{"compound": "one H2S molecule on free-standing monolayer H-phase MoS2 with a hole of one hexagonal ring (three Mo and three S columns)", "system": "dissociated and chemisorbed", "method": "HSE06-D3(BJ) on r2SCAN+rVV10 geometries", "remark": "one such state, which may not be the lowest", "magnitude of the largest atomic moment opposing the main one, in its PAW sphere [μ_B]": 1.80, "m_max in the PAW sphere [μ_B]": 1.80, "computed electronic bandgap at the Gamma point (periodic sheet, 72 atoms) [eV]": 0.82}